Computed values

ferroelectric orthorhombic HfO2, titanium atom occupying a hafnium lattice site complexed with a zirconium atom occupying a hafnium lattice site, charge -2, spin 1, about C1 symmetry, nucleus: O with 1 Zr at 2.04 Å and 2 Hf at 2.10 to 2.14 Å, 3.56 Å from the atom with the most spin | PBEsol on HSE06 geometries (remark: the electron may be partly the host's own) | isotropic part of the ¹⁷O hyperfine tensor: -3.41 MHz | ¹⁷O dipolar hyperfine coupling T (A∥ = a_iso + 2T): -0.68 MHz | e²qQ/h for ¹⁷O: 1.17 MHz | Voronoi atomic spin population ρ: 0.017 electrons